Computed values

- MgSn3Te4 (P4/mmm, no. 123), (001) face, outermost layer a half-occupied layer of SnTe, subsurface Sn: r²SCAN+rVV10 surface energy 0.35 J m⁻²
- Na3Ca2BiO6 (Fddd, no. 70), (103) face, outermost layer O, subsurface Na3Ca2BiO4: r2SCAN surface energy 0.76 J m⁻²
- Y(SO4)(OH) (yttrium hydroxide sulfate) (P2_1/c, no. 14), (100) face, outermost layer OH, subsurface O and O: r2SCAN surface energy 0.63 J m⁻²
- LiSbS2 (R-3), (10-11) surface, ending in Sb over S: r2SCAN surface energy 0.19 J m⁻²
- YbRh (Pm-3m, no. 221), (110) face, outermost layer YbRh, subsurface YbRh: r2SCAN surface energy 1.38 J m⁻²
- SrMg9Al2 (I4_1/amd, no. 141), (101) face, outermost layer a half-occupied layer of Al, subsurface 2 Mg: r2SCAN surface energy 0.80 J m⁻²
- SrIr2P2 (P3221), (10-11) surface, ending in half a plane of SrIr over P: r2SCAN surface energy 1.40 J m⁻²
- Cs3SmP2S8 (P2_1/c, no. 14), (101) face, outermost layer Cs (out of CsS), subsurface a half-occupied layer of S, S, S (out of CsS), S (out of CsS), 2 P (out of CsP2S), CsS (out of CsP2S), Cs (out of CsS), Sm, 2 S, Cs (out of CsS), 2 S, a half-occupied layer of S, S, S (out of CsS) and 2 S: r²SCAN+rVV10 surface energy 0.31 J m⁻²
- Zn3(HPO4)(SeO3)2·H2O (P-1), (21-1) surface, ending in O over HO8Se: r2SCAN surface energy 0.65 J m⁻²
- Ba2GeSe4 (P2_1/m, no. 11), (010) face, outermost layer Se, subsurface Ba2GeSe2: r²SCAN+rVV10 surface energy 0.44 J m⁻²
- ordered BeTe0.5Se0.5 (P-4m2, no. 115), (112) face, outermost layer Be2TeSe, subsurface Be2TeSe: r2SCAN surface energy 0.44 J m⁻²
- ZrS3 (zirconium trisulfide) (Cmcm, no. 63), (010) face, outermost layer 2 S, subsurface Zr: r²SCAN+rVV10 surface energy 0.14 J m⁻²
- hexagonal close-packed technetium, (10-11) face, outermost layer Tc, subsurface Tc: r2SCAN surface energy 2.98 J m⁻²
- Hf2GaC (P63/mmc), (10-10) surface, ending in Ga (out of Hf2Ga) over 2 Hf (out of Hf2Ga) and 2 C: r2SCAN surface energy 1.96 J m⁻²
- CaLaTi2O6 (Pmn2_1, no. 31), (010) face, outermost layer 2 O, subsurface Ca: r2SCAN surface energy 1.29 J m⁻²
- B6C (R-3m), (0001) surface, ending in 3 B over C: r2SCAN surface energy 3.00 J m⁻²
- Y2Ru2In (Immm, no. 71), (011) face, outermost layer a half-occupied layer of In, subsurface YRu: r2SCAN surface energy 1.42 J m⁻²
- h-ScRuSi, (10-10) face, outermost layer Sc, subsurface Si: r2SCAN surface energy 2.32 J m⁻²
- Ba2Nd2Co4O11 (Pmmm, no. 47), (011) face, outermost layer a half-occupied layer of O, subsurface O: r2SCAN surface energy 0.91 J m⁻²
- BaIr2In9 (P6/mmm, no. 191), (10-10) face, outermost layer a half-occupied layer of BaIn, subsurface 2 In: r2SCAN surface energy 0.77 J m⁻²
- Cu2NiO3 (Pmmn, no. 59), (001) face, outermost layer Ni, subsurface O and 2 Cu: r²SCAN+U surface energy 0.85 J m⁻²
- ScCo6Al5 (Cmmm), (021) surface, ending in half a plane of Sc over Co: r2SCAN surface energy 2.49 J m⁻²
- LaSn (Cmcm, no. 63), (010) face, outermost layer La, subsurface Sn: r2SCAN surface energy 0.66 J m⁻²
- AgP2 (silver diphosphide) (P2_1/c, no. 14), (10-1) face, outermost layer P, subsurface P and Ag: r2SCAN surface energy 0.81 J m⁻²